Simulation summary

With ωB97X-D3(BJ), we obtain for the gas-phase oxidative addition Mo(EtCp)2 + CH4 → MoH(EtCp)2(CH3) an entropy of activation at 298 K and 1 bar relative to the separated reactants on the triplet path of -139.8 J/(mol K) and a change in zero-point energy on going from the free reactants to the triplet transition state of -2.6 kJ mol⁻¹.
Calculations on F-43m GaSb containing 5.5×10²⁰ cm⁻³ of Sn_Ga defects (3.12% of Ga sites) (neutral dopant repeated periodically, cell clamped at the dopant-free r2SCAN+rVV10 lattice, SO coupling ignored) with TASK on r²SCAN geometries (remark: not checked against measurements) yield a calculated undoped band-gap energy Eg0 of 0.891 eV.
Calculations on two MoSSe layers sliding from AbA BcB to AbA CaC stacking, the top one Se-Mo-S and the bottom one S-Mo-Se from below (biaxial strain of -2%, stacking sequence read from the bottom up, capital letters denote anions) with DFT (LDA) (remark: not checked against measurements) yield a shear DW energy (FK model) of 1.023 eV/nm, a tensile domain wall energy (Frenkel-Kontorova model) of 1.625 eV/nm and a width of a tensile stacking boundary according to the Frenkel-Kontorova model of 6.60 nm.
Calculations on an O atom (bonded to 1 In and 2 Zn; 3.11 Å from the defect) at interstitial H (charge -1; as H on metal; nearest metals Zn at 1.7 Å, Zn at 1.8 Å, Zn at 1.9 Å, Ga at 3.5 Å and In at 3.5 Å) in In-Ga-Zn oxide (amorphous, 2:1:3 metal atomic ratio) with DFT (r2SCAN) (remark: not checked against measurements; a learned potential made the glass; usually not the lowest form at this charge; includes a lasting rearrangement of the glass; without the cell's charged background, about 0.2 eV higher per unit of positive charge; with the core hole its sign may differ) yield an initial-state contribution to the O 1s binding energy shift from the average over O atoms in the defect-free film of -0.46 eV and an initial-state O 1s core-level shift (CLS) from the same atom's binding energy in the pristine structure of -0.18 eV.
With DFT (r2SCAN), we obtain for an O atom (bonded to 3 Ga and 1 Zn; 2.77 Å from the defect) at an O vacancy (charge 0; the missing O was bonded to 3 Ga; nearest metals Ga at 1.4 Å, Ga at 1.6 Å, Ga at 2.0 Å, Ga at 2.8 Å and Zn at 3.1 Å) in amorphous gallium-zinc oxide (5:1 Ga:Zn) (remark: such values missed their lab check; a learned potential made the glass; the sign means little, as η is near 1) an oxygen-17 quadrupolar coupling C_Q of -3.25 MHz and a ηQ of 0.95.
Calculations on perovskite-phase KTaO3 ((110) thin film, biaxial ε = -2%, SG Amm2) with DFT (PBEsol) (remark: not checked against measurements) yield a strain energy with respect to the stress-free structure of 67.9 meV per formula unit and an average in-plane stress (tensile positive) of -8.8 GPa.
Calculations on an added In atom in N1 Nb1 (P-6m2, #187) (on a Nb site, having kicked out the Nb atom) with DFT (r2SCAN) yield a Bader charge on In of 0.67 e, a magnetic moment on the In atom of 0 Bohr magnetons, a relaxation volume of 30.8 Å^3, a d_min(In-N) of 2.12 Å and a d_min(In-Nb) of 2.31 Å.
With harmonic transition-state theory on optB88-vdW//rev-vdW-DF2, we obtain for HCOOH(ads) → COOH(ads) + H(ads) on Ru(0001) with 1.3 nm⁻² of preadsorbed 2,3-dimethylbutadiene (1.59 nm² cell, dmbd: 2,3-dimethylbutadiene) (remark: the same calculation in rev-vdW-DF2 missed its lab check on clean surfaces' barriers) a decadic logarithm of the forward rate coefficient in s⁻¹ at 200 °C of 10.3, a decadic logarithm of the forward rate coefficient in s⁻¹ at 300 °C of 10.7, a decadic logarithm of the forward rate coefficient in s⁻¹ at 400 °C of 10.9 and a log10 of the reverse reaction rate per site in s⁻¹ at unit coverages and 300 °C of 3.0.